First-principles data

- CoMgSe2 (space group P-4m2): DFT (r2SCAN) average volume per atom 24 A^3/atom
- TaFeCa2O6 (space group Fm-3m): r2SCAN+U E_f -2.9 eV per atom